DFT results

| Formula | Case | Method | Remark | Result |
|---|---|---|---|---|
| freestanding (001)-oriented tetragonal ZrO₂ (P42/nmc) thin film with a thickness of 4 cation layers | each surface loses 2 O per 26 Å² cell and gains 2 F per O lost, hkl referred to a 3.6 × 3.6 × 5.2 Å cell | r²SCAN on r²SCAN+rVV10 geometries | not checked against measurements; the film left that phase as it relaxed, and what it became depends on the search | excess energy normalised to surface area, averaged over both sides, taking the crystal and free HF and H₂O at 0 K as zero -1.450 J/m^2; E_rel w.r.t. bulk monoclinic P21/c, HF(g) and H₂O(g) at 0 K -505.0 meV per cation; surface reaction energy for HF on the bare film, per O swapped for 2 F with H₂O eliminated (negative if downhill) -2.274 eV; magnitude of the vacuum potential step across the slab 0.00 eV |
| freestanding (100)-oriented tetragonal HfO₂ (P42/nmc) thin film with a thickness of 8 cation layers | uncapped and unpassivated, modeled in a 2×1 cell, hkl referred to a 3.6 × 3.6 × 5.2 Å unit cell | PBEsol on r²SCAN+rVV10 geometries | not checked against measurements; the film left that phase as it relaxed, and what it became depends on the search | slab energy in excess of the bulk crystal divided by the total area of both surfaces 1.229 J/m^2; total energy relative to the bulk m-phase (P21/c) 487.5 meV per cation; magnitude of the vacuum potential step across the slab 0.00 eV |
| Pca2_1 Hf₀.₅Zr₀.₅O₂ (001) slab in vacuum (6 cation layers) | polar axis ∥ c, alternating Hf/Zr planes, 1 HF added per face per 26 Å², +/− faces from as-cut P | r²SCAN+rVV10 | not checked against measurements; the film left that phase as it relaxed, and what it became depends on the search | surface excess energy per unit area relative to the parent crystal and gaseous HF at 0 K, averaged over both sides 0.653 J/m^2; formation energy relative to monoclinic P21/c bulk and gas-phase HF at 0 K 218.9 meV per cation |